With DFT-r2SCAN, we obtain for CdHg2Zn2Te5 (R3m) a D_calc of 6.528 g/cm3, a ⟨dNN⟩ of 2.739 Å, a cell parameter a of 4.503 Å, a cell parameter along the c axis of 55.74 Å and an average distance from the Te site to its 4 nearest neighbors of 2.769 Å.

Calculations on copper germanium telluride (Immm) with PET-MAD-S 1.6 (machine-learned potential) yield a shear modulus (VRH average) of 28.63 GPa, an aggregate Young's modulus Y (VRH) of 75.20 GPa, a ν_VRH of 0.314, a polycrystalline longitudinal elastic wave velocity vl of 3.798 km s⁻¹, a transverse acoustic velocity vT in polycrystalline form of 1.980 km s⁻¹ and a Debye temperature derived from elastic moduli of 235.1 K.

With PET-OMat-S (machine-learned potential), we obtain for NaBaCdP (P4/nmm) (remark: without LO-TO splitting) a top zone-centre optical mode of 200 cm^-1.

Calculations on Sr2IrInO6 (C2/m) (+0.75% biaxial strain in the (001) plane) with MACE-MPA-0 (machine-learned potential) yield a strain-induced change in total energy of 0.871 meV atom⁻¹ and an average of the two in-plane principal stresses (tension taken as positive) of 1.364 GPa.

Calculations on SrScS2 (R-3m) (on the lattice of CaScS2) with PET-OMAD-S (machine-learned potential) yield a shear modulus (VRH average) of 56.67 GPa, an aggregate Young's modulus Y (VRH) of 145.0 GPa, an elastic stiffness coefficient c11 of 174.1 GPa, an elastic stiffness coefficient c12 of 57.47 GPa, an elastic stiffness coefficient c13 of 89.64 GPa and an elastic stiffness coefficient c33 of 164.6 GPa.

With PET-OMAD-S (machine-learned potential), we obtain for Li2LaSi2 (P4/mmm) a wavenumber of the lowest-lying optical phonon at the Brillouin zone centre (negative if imaginary) of 161.9 cm^-1.

With DFT-PBEsol, we obtain for NiFeCo6 (Cmmm) a compression modulus of 232 GPa.

With DFT-r2SCAN, we obtain for Al4BN4Sb (R3m) a mean density of states in a window of roughly ±0.2 eV centred on EF of 0.098 states/eV per atom.

Calculations on CaIn2Sb (P4/mmm) with AM05 (remark: doubtful) yield a ⟨vF⟩ of 7.521 10⁵ m/s.

Calculations on Sn3SiC2 (P1) (at 5 GPa) with DFT-HSE06 yield a mean density of states in a window of roughly ±0.2 eV centred on EF of 0.079 states/eV per atom.

With DFT-PBEsol, we obtain for Cd2PbSiBi4 (I-42m) a volume per atom of 36 Å³ per atom.

With DFT-r2SCAN, we obtain for TiNi2Pt (P4/mmm) (-1.5% biaxial strain in the (001) plane) (remark: doubtful: the average over energy may be far from the value at the Fermi level itself, and can even change the other way) a mean density of states in a window of roughly ±0.2 eV centred on EF of 0.237 states/eV per atom.